ΔSCF r²SCAN gives OV⁰ in 3C-SiC with back C at (−1, −1, −1)% strain a ZPL energy of 1.158 eV.
PBE gives OV⁰ in 3C-SiC with cap Ge+Ge and back C at (−2, −2, −2)% strain a ZPL energy of 1.384 eV, a Huang–Rhys parameter S of 1.69 and a τ_rad of 25.2 ns.